Within r²SCAN, MnRu2Ga2Ge2 in I41 is found to have an E_form of -0.14 eV per atom.
Ni₂TiIrO₆ in R3 was studied in r²SCAN, where its E_form equals -1.68 eV per atom.
Within r2SCAN+rVV10, CsKSr₂Cl₆ in Pmmn is found to have an E_form of -2.67 eV per atom.
Within GGA-PBE, BaMg₂Cu₂ in I4/mmm is found to have an E_form of -0.06 eV per atom.
Within r2SCAN+U, LiCoSbO₄ in P31m is found to have an E_form of -1.59 eV per atom.
Within r2SCAN+rVV10, K₂Sn₂S₅ in C2/c is found to have an E_form of -0.93 eV per atom.
Within r2SCANh, wolframite InNbO₄ is found to have an E_form of -2.52 eV per atom.
Within r²SCAN, FeGaF₆ in Fm3̄m is found to have an E_form of -2.73 eV per atom.
HfCoSn in F4̄3m was studied in r²SCAN, where its E_form equals -0.35 eV per atom.
Within r²SCAN, Th₂Fe₁₂Co₃Ga₂ in R3̄m is found to have an E_form of -0.07 eV per atom.
Within GGA-PBE, K₃OCl in R3̄c is found to have an E_form of -1.40 eV per atom.
Within rev-vdW-DF2, PtGeBr₆ in R3̄ is found to have an E_form of -0.36 eV per atom.
YbNiC2 in Amm2 was studied in r²SCAN, where its E_form equals -0.36 eV per atom.
Fe₄N₃ in Pm3̄m was studied in r²SCAN, where its E_form equals 0.06 eV per atom.
HgCdO₂ in Cm was studied in r²SCAN, where its E_form equals -0.84 eV per atom.
Within r²SCAN, Li₂PdGeO₄ in P4/nmm (treated as non-magnetic) is found to have an E_form of -1.61 eV per atom.
CoSbS in P2₁3 (treated as non-magnetic) was studied in GGA-PBE, where its E_form equals -0.35 eV per atom.
Li₄BaTe₃ in P4/mmm was studied in r²SCAN, where its E_form equals -1.40 eV per atom.
Rb₂MgF₄ in Fddd was studied in r²SCAN, where its E_form equals -3.24 eV per atom.
Within r²SCAN, Sr2PCl in I41/amd is found to have an E_form of -1.96 eV per atom.
Dy₂ScS₃ in I4/mmm was studied in GGA-PBEsol, where its E_form equals -2.06 eV per atom.
Within r²SCAN, Gd₂AuGe in Amm2 is found to have an E_form of -0.90 eV per atom.
Ba₂Ge in Fm3̄m was studied in GGA-PBE, where its E_form equals -0.47 eV per atom.
AgBC4N4 in P-43m was studied in r²SCAN, where its E_form equals 0.30 eV per atom.